r²SCAN predicts that F trapped at a vacancy of Si in trinickel silicide [Pm3̄m] (F next to 12 Ni, including the vacancy's formation, F taken from HF with release of H2, removed Si referred to the pure element) (remark: not checked against measurements) has a solution energy (without zero-point energy) of 5.33 eV.